Calculated properties

Formula	Symmetry	Method	in-plane electron effective mass [m_e]	me* (DOS) [m_e]	Effective density of states in the conduction band at 300 K [per cm³]	E_CB2 − E_CB1 [eV]	Effective mass (holes) [m_e]	Hole mass mh along the layers [m_e]
BaAsSe2F	P-1	r2SCAN+rVV10	0.59	2.3	9e+19	0.03	3.5	2.4